DFT results

| formula | system | theory | remark | thermodynamically stable charge state with E_F at the valence band maximum of amorphous InGaZnO4 [e] | thermodynamically stable charge state for E_F at the a-InGaZnO4 CBM [e] |
|---|---|---|---|---|---|
| In substituting for Si near the a-SiO2/a-InGaZnO4 interface | 2.1 Å from interface 2 in a-SiO2, coordinated by 4 O | r2SCAN | one site in one model; shallow levels aren't counted; includes a wider rearrangement of the stack | 1 | -1 |
| oxygen-vacancy–nitrogen complex near the interface of an amorphous Al2O3 film on amorphous InGaZnO4 | depth in a-InGaZnO4 = 6.6 Å, relative to interface 2 | HSE06 | one site in one model; shallow levels aren't counted; the defect moves or rebonds away from this site; includes a wider rearrangement of the stack; a more oxidized form may be more stable | 5 | -1 |